{"compound": "BiSc2Se", "space_group": "R3m", "method": "HSE", "calculated band-gap energy [eV]": 0.00}
{"compound": "Cu3Mg4Ge", "space_group": "C2/m", "method": "LDA", "calculated band-gap energy [eV]": 0.00}
{"compound": "(100) ordered InGaS2.5Se0.5 surface", "space_group": "C2", "system": "film thickness 9.3 Å", "method": "HSE", "remark": "doubtful: the cells may differ in a second way, such as a distortion that only some of them made, so their differences needn't come from the stated change", "calculated band-gap energy [eV]": 2.63}
{"compound": "Li6UO6", "space_group": "R-3m", "system": "(10-11) surface, 5.2 Å film", "method": "HSE", "calculated band-gap energy [eV]": 4.15}